| Compound | Space group | Method | Result |
|---|---|---|---|
| Al<sub>2</sub>In<sub>2</sub>NPAs<sub>2</sub> | No. 25 | r²SCAN | ⟨d<sub>NN</sub>⟩ for Al 2.216 Å |
| Al3In2NAs3Sb | Cm | r²SCAN | ⟨d<sub>NN</sub>⟩ for Al 2.156 Å; ⟨d<sub>NN</sub>⟩ for In 2.412 Å |